Formula	Symmetry	Case	experimental value	Functional	Formation energy [eV per atom]
cubic dimagnesium stannide	-	-	formation enthalpy -76.57 kJ/mol	SCAN	-0.24
C15 LaPt2	Fd-3m	-	-	PBE0	-1.22
triclinic NbLi2O3	P-1	-	-	r2SCAN meta-GGA	-2.54
Ca2CoRuO6	P-1	-	-	r2SCAN+U	-2.11
monoclinic barium ditelluride	C2/m	-	-	r2SCAN+rVV10	-1.36
tetragonal AlY5Ge2	I4/mcm	-	-	r2SCAN meta-GGA	-0.71
Ag2NpBr6	P-31m	-	-	r2SCAN+rVV10	-1.11
rhombohedral Y7BBr12	R-3	-	-	r2SCAN+rVV10	-1.85
C15 ZrV2	Fd-3m	-	-	B3LYP	-0.11
orthorhombic YCaB	Cmcm	-	-	r2SCAN meta-GGA	-0.24
tetragonal MnRbCs2H6	I4/mmm	-	-	r2SCAN meta-GGA	-0.21
α-SnSe	Pnma	-	formation enthalpy -21.7 kcal/mol (298 K, hot-zone calorimetry)	MS2	-0.41
orthorhombic CoSmC2	Amm2	-	-	r2SCAN meta-GGA	-0.34
Hf2CuAu3	P4mm	-	-	r2SCAN meta-GGA	-0.48
Ca5BiP2	I4/mcm	-	-	r2SCAN+rVV10	-1.24
monoclinic PtBa3N	P21/m	-	-	r2SCAN+rVV10	-0.60
cubic barium monofluoride	I-43m	-	-	r2SCAN meta-GGA	-3.09
hexagonal TlZnSm	P63/mmc	-	-	r2SCAN meta-GGA	-0.43
monoclinic HgLi2NaF8	P2/m	-	-	r2SCAN meta-GGA	-1.96
half-Heusler SnPtTi	-	-	-	PBE0	-0.99
rhombohedral antimony arsenide	R3m	-	-	rVV10	-0.01
monoclinic BiRb3F7	Cm	-	-	r2SCAN meta-GGA	-2.68
RbK2U2S7	Cmcm	-	-	r2SCAN+rVV10	-1.52
ZnV0.25Al1.75O4	I41/amd	configurationally random alloy	-	r2SCAN+U	-2.89